Simulation summary

[r2SCAN] Ti at the Σ5 (310)[001] symmetric tilt grain boundary in fcc Rh, substituting on the most open Rh site, one solute atom per 0.91 nm² (remark: this method missed its lab check): E_seg relative to a substitutional site in bulk Rh (negative if bound) = 0.08 eV